DFT results

According to r²SCAN, orthorhombic Sc$_{3}$CoSb$_{2}$ [Pnma, orthorhombic] has a mean Bader basin volume (Sc) of 12.7 Å³, a mean Bader basin volume (Co) of 20.2 Å³ and a mean Bader basin volume (Sb) of 34.7 Å³.